[RPBE//rev-vdW-DF2] elementary step SiHI₃* + * → SiHI₂* + I* on NbSi₂(101̄2) with Si termination (remark: the barrier may be too low, as DFT didn't follow the whole path): energy of the transition state relative to the gas-phase reactant = 0.09 eV
[RPBE//r2SCAN+rVV10] clean Si(001)-2x1 with its in-plane lattice constant changed by +1.5%, reaction C (adatom) + Si (top layer) → C (top layer) + Si (adatom) (an adatom's exchange into the top layer), lateral cell area of 2.44 nm² (remark: not checked against measurements; a bare dimer is flat rather than buckled in some state; on this stretched face a flat dimer may be lower): reaction energy = -0.41 eV
[LDA on r2SCAN geometries] NbP [I4₁md], [100](010) slip, interplanar spacing 1.67 Å at the slip plane (remark: not checked against measurements): unstable stacking fault energy (also relaxed sideways) = 2350 mJ/m²
[DD-PBE0 on r2SCAN geometries] interstitial Ca atom in sp²-bonded a-BN, for q = 0, averaged over cells with only the lowest-energy site of each counted (remark: not checked against measurements; the glass is a bond-switching model; the guest binds to a flaw of the glass in some cells; the glass settled further in some cells; this method may prefer other sites): solution energy (against a free Ca atom) = -4.19 eV
[r2SCAN+rVV10] CdSnO₃ in its perovskite form, Pnma, stress-free, axes apc ≤ bpc ≤ cpc (remark: this method missed its lab check): soft-mode frequency along a = 302 cm-1, soft-mode frequency along b = 302 cm-1, soft-mode frequency along c = 64 cm-1, soft-mode share of the ionic permittivity along a = 0.26, soft-mode share of the ionic permittivity along b = 0.26, soft-mode share of the ionic permittivity along c = 0.77
[r2SCAN + Landauer transport] N at the Σ9 symmetric tilt GB in bcc Mo with boundary plane (221) and tilt axis [11̄0], interstitial solute, areal density 3.36 nm⁻² (remark: this method missed its lab check on pure metals' clean boundaries; may not be converged): specific resistance added to the clean boundary's = 0.236 fΩ m², specific resistance = 1.13 fΩ m², mean electron reflection probability = 57.5 %, Landauer conductance per area = 0.5090 ×10¹⁵ S/m²
[PBE0-D3(BJ)//ωB97X-D3(BJ)] gas-phase conversion of RhCl(PF₃)₂ to Rh(SiH₃)(PF₃)₂ via silylation by Si₂H₆ with release of SiH₃Cl (remark: not checked against measurements): reaction enthalpy at 298 K = -42.9 kJ/mol
[ωB97M-V//r2SCAN+rVV10] H-covered GaP(001), 2×2 reconstructed, reaction InCH3(g) + H* → InH(CH3)* (insertion in a surface bond) at a surface P atom, 1 H/dimer, cell area 1.18 nm² (remark: not checked against measurements): adsorption energy before reaction (negative if bound) = -0.63 eV, reaction energy (from the separated reactants to the product) = -1.16 eV
[GGA-PBEsol] PtSi [Pnma], off-center H_Si (remark: not checked against measurements; the crystal distorts easily, so it may depend on the cell): formation energy relative to that of H's most stable site (extreme Pt-rich limit, where a native defect costs no energy) = 0.00 eV, formation energy relative to that of H's most stable site (extreme Si-rich limit, where a native defect costs no energy) = 0.60 eV, formation energy relative to that of H's most stable site (chemical potentials midway between their two extremes) = 0.00 eV
[r2SCAN+rVV10] Pca2₁ HfO₂ with Lu on 6.25% and Nb on 6.25% of the cation sites, stress-free, single Hf₂₈Lu₂Nb₂O₆₄ special quasirandom structure, lowest-barrier path found without constraints for polarization reversal in 32 formula units: volume per cation site (at the transition state) = 32.94 Å³, computed band gap (at the transition state) = 3.52 eV
[ωB97M-V/SMD//B3LYP-D4] attack of HF(aq) that breaks the Si–N bond of Si(NHSiH₃)(NH₂)₂-NH₂ (a cluster representing silicon nitride), extra explicit waters: 3, etchant: 1 M, mechanism: associative (remark: this method missed its lab check): Gibbs energy of the reactant complex relative to the separated reactants (25 °C) = 1.6 kJ/mol, Gibbs energy of the first transition state relative to the separated reactants (Si-F forms, 25 °C) = 7.4 kJ/mol, Gibbs energy of the intermediate relative to the separated reactants (adduct, 25 °C) = -45.3 kJ/mol, Gibbs energy of the second transition state relative to the separated reactants (Si-N breaks, 25 °C) = -31.1 kJ/mol, Gibbs energy of the product complex relative to the separated reactants (25 °C) = -96.3 kJ/mol
[LAK] Li₂Pd [P6/mmm], r2SCAN-optimized geometry (remark: the lattice has imaginary phonons at 295 K in one or more functionals): mean Fermi velocity = 9.62 ×10⁵ m/s
[r²SCAN] Si [Fd3̄m], Frank partial bounding an intrinsic stacking fault, Burgers vector 1/3⟨111⟩, line along ⟨110⟩, fault plane (111), core structure: 5/7 ring, with every atom fourfold, dipole array with cores 16 Å apart (remark: this method missed its lab check; the structures' cores lie at unlike spacings): core energy above that of the lowest structure in r2SCAN = 0.073 eV/Å
[harmonic transition-state theory on RPBE//rev-vdW-DF2] reaction C2H6* → 2 CH3* on Si-terminated hexagonal MoSi2(10-11) (remark: only an estimate, as no saddle converged): log10 of the backward rate constant in s⁻¹ (300 °C, per site at unit coverages) = -10.3, log10 of the reaction probability per collision from the gas (300 °C) = -23.5
[r2SCAN+rVV10//rev-vdW-DF2] CH₂CHI adsorbed on the Pt(111) surface (remark: the same calculation in rev-vdW-DF2 missed its lab check on binding energies): harmonic free energy of adsorption at 10 Pa (200 °C) = -1.26 eV, harmonic free energy of adsorption at 10 Pa (300 °C) = -0.98 eV, harmonic free energy of adsorption at 10 Pa (400 °C) = -0.70 eV
[HSE] Pca2₁ HfO₂ with Lu on 6.25% and Ta on 6.25% of the cation sites, mechanically free, single Hf₂₈Lu₂Ta₂O₆₄ SQS, monodomain, long axis as 1, polarization as 3, sign of P taken from the fluorite reference (remark: not checked against measurements): piezoelectric constant d33 = -1.6 pm/V, piezoelectric constant d31 = -4.3 pm/V, piezoelectric constant d32 = -1.4 pm/V, piezoelectric constant d15 = -3.5 pm/V, piezoelectric constant d24 = 5.8 pm/V, piezoelectric constant d33,f of a clamped film (along c) = -3.17 pm/V
[r2SCAN on r2SCAN+rVV10 geometries] H dopant on the N sublattice at the (101̄0)-plane 180° domain wall in wurtzite AlN, IDB* zigzag inversion boundary, net charge +2 on the defect, defect density on the wall 1 per 93 Å², wall moving as a whole flat front (remark: not checked against measurements; uncorrected for its images' field, which can attract the wall): barrier for the wall to step through the defect (easier direction) = 2.528 eV, barrier for the wall to step through the defect (harder direction) = 3.314 eV, highest overall climb for the wall to pass the defect (easier direction) = 3.669 eV, highest overall climb for the wall to pass the defect (harder direction) = 3.743 eV
[r²SCAN] GaSb [F4̄3m], antiphase domain boundary on (110), at an electron carrier density ne of 2×10^20 cm^-3 (remark: not checked against measurements): fault energy = 195 mJ/m²
[r2SCAN-D4//ωB97X-D3(BJ)] gas-phase ion-pair formation e⁻ + In(hmds) → In⁺ + hmds⁻ + e⁻, hmds: bis(trimethylsilyl)amido (remark: not checked against measurements): thermochemical threshold energy at 0 K = 6.82 eV
[r2SCAN+rVV10] Er-doped tetragonal (P42/nmc) HfO₂ with Er on 6.25% of cation sites and compensating vacancies on 1.56% of O sites, polar-phase (001) in-plane lattice, ε∥ = -2%, this phase in its lowest-energy epitaxial orientation, single quasirandom Hf₃₀Er₂O₆₃ supercell: volume per cation site = 32.38 Å³, mean in-plane stress (positive if tensile) = -7.7 GPa
[CCSD(T)//ωB97X-D3(BJ)] gas-phase dissociative ionization e⁻ + GeH(OMe)2 → GeH(OMe)⁺ + OCH3 + 2 e⁻ (remark: not checked against measurements): thermochemical threshold energy at 0 K = 11.00 eV
[HSE06 on r2SCAN geometries] amorphous In-Ga oxide (In:Ga = 3:1), In atom (bonded to 5 O; to 6 O without the defect; 3.18 Å from the defect) at interstitial H (charge +1; as a hydroxyl; nearest metals Ga at 2.5 Å, In at 2.7 Å, Ga at 2.9 Å, Ga at 3.2 Å and In at 3.2 Å) (remark: such values missed their lab check, which had only other elements; a learned potential made the glass): quadrupole coupling C_Q of ¹¹⁵In = -209 MHz
[r2SCAN+rVV10] hydroxylated ZnO (wurtzite) (0001), 5.6 bridging OH/nm^2, reaction O-InMe2* + H2O → O-InMe(OH)* + CH4 (co-reactant's ligand exchange; following O-H* + InMe3 → O-InMe2* + CH4; the grafted In is bonded to one O and one OH of the surface), lateral cell area of 1.08 nm² (remark: the polar slab has an unscreened field): zero-point correction to the activation barrier (from the adsorbed state) = -0.09 eV, zero-point correction to the transition-state energy (relative to the separated reactants) = 0.01 eV, zero-point correction to the adsorption energy before reaction = 0.10 eV, zero-point correction to the reaction energy (from the separated reactants to the separated products) = 0.09 eV
[r2SCAN+rVV10] freestanding Hf₀.₅Zr₀.₅O₂ membrane with (100) faces and 6 cation layers, derived from the centrosymmetric Pbcn polymorph, indexing cell: 4.9 × 5.7 × 5.2 Å, cation order: alternating Hf/Zr planes, biaxial strain: +3%, adsorbates: none (remark: not checked against measurements): in-plane stress along the cell's 5.37 Å edge (of the equally strained bulk crystal, positive if tensile) = 5.73 GPa, in-plane stress perpendicular to the cell's 5.37 Å edge (of the equally strained bulk crystal, positive if tensile) = 3.90 GPa, in-plane shear stress magnitude along the cell's 5.37 Å edge (of the equally strained bulk crystal) = 0.00 GPa, surface stress along the cell's 5.37 Å edge (positive if tensile) = -4.30 N/m, surface stress perpendicular to the cell's 5.37 Å edge (positive if tensile) = -1.55 N/m, magnitude of the shear surface stress along the cell's 5.37 Å edge = 0.05 N/m
[r2SCAN+rVV10] Zr-substituted anatase TiO₂ (1 Zr on Ti sites per 8 formula units), (001) film at +2% biaxial strain, space group P2, the ideal anatase cell's axes a ≤ b (remark: not checked against measurements): lattice constant a = 3.877 Å, lattice constant b = 3.877 Å, lattice constant c = 9.446 Å, volume per formula unit = 35.50 Å³, largest deviation of a cell angle from 90° = 0.2 degrees
[r²SCAN] amorphous InGaZnO4 of low density (5.53 g/cm³), O atom (bonded to 1 In, 1 Ga and 1 Zn; 2.75 Å from the defect) at an O vacancy holding two H (charge +2; as one H on metal and a hydroxyl; the missing O was bonded to 2 In and 1 Zn; nearest metals In at 2.1 Å, In at 2.1 Å, Zn at 2.6 Å, Zn at 3.6 Å and Zn at 3.6 Å) (remark: not checked against measurements; a learned potential made the glass; without the cell's charged background, about 0.2 eV higher per unit of positive charge; with the core hole its sign may differ): initial-state O 1s binding-energy shift (relative to its element's mean in the defect-free film) = 0.22 eV, initial-state O 1s binding-energy shift (relative to the same atom without the defect) = 0.49 eV
[r²SCAN] Pd [Fm3̄m], hexagonal stacking inclusion, four layers thick, on (111), for the pair of bounding faces (remark: not checked against measurements): fault energy = 338 mJ/m², fault energy before relaxation = 354 mJ/m²
[ωB97X-D3(BJ)] gaseous W(CO)4(N2)⁺, doublet, cation of: tetracarbonyl(dinitrogen)tungsten: highest Hirshfeld spin population on one carbonyl ligand = 0.12, Hirshfeld spin population on the dinitrogen ligand = 0.04
[scalar-relativistic r2SCAN] Br–Hg pair (neutral atoms, isolated), lowest-energy state found, separate α and β spatial orbitals: net number of unpaired spins (2.4 Å apart) = 1
[ωB97M-V//ωB97X-D3(BJ)] gaseous MoSF2, name: difluorosulfidomolybdenum: Mo 4d share of the orbital emptied by vertical ionization = 79 %, F 2p share of the orbital emptied by vertical ionization = 18 %, root-mean-square radius of the orbital emptied by vertical ionization = 1.2 Å
[rev-vdW-DF2] ZrCp(NMe2)3 adsorbed on Ir(111), with a quarter layer of O in fcc hollows (2×2), molecular adsorption, coverage 0.98 nm⁻² (remark: not checked against measurements): adsorption energy (negative if bound) = -2.00 eV
[RPBE//rev-vdW-DF2] reaction 3 Al(CH3CH(CH2)CH3)3(g) + 1/3 [CuCl]3(g) → CuAl2(s) + Al(CH3CH(CH2)CH3)2Cl(g) + 7 CH3C(CH2)CH3(g) + 7/2 H2(g) (remark: this method missed its lab check, putting depositions too far uphill): electronic reaction energy = 1.55 eV, reaction free energy with each gas at 1 bar (200 °C) = -5.18 eV, reaction free energy with each gas at 1 bar (300 °C) = -6.38 eV, reaction free energy with each gas at 1 bar (400 °C) = -7.58 eV